DFT results

With DFT-r2SCAN, we obtain for Ca3MoO6 [Cmc21] a bulk modulus K of 58 GPa.